compound & space group & system & method & remark & defect formation enthalpy ΔH_f [eV] \\
\hline
Sr2SbSnAs & P-1, No. 2 & neutral Sr_Sb center, pure-element reservoirs, 30-atom supercell & HSE06 & doubtful: it includes the strain energy of another functional's geometry & 1.27 \\
LiTi3O6 & R3 & neutral Li vacancy, 40-atom cell, from the pure elements & HSE06 & doubtful: it includes the strain energy of another functional's geometry & 2.06 \\